Formula & System & Method & Remark & Vertical defect level above the valence band edge of amorphous La2O3, charge state +1 to +2 [eV] & Relaxation energy after the vertical transition from charge +1 to +2 [eV] & Total mass-weighted displacement, +2/+1 [amu^½ Å] \\
\hline
oxygen vacancy near the a-La2O3/a-SiO2 interface & 1.5 Å from interface 2 in a-SiO2, coordinated by 1 La and 2 Si & HSE06 & one site in one model; includes a wider rearrangement of the stack; not converged with the cell's size; this method missed its lab check; includes rebonding & -0.17 & 2.58 & 10.2 \\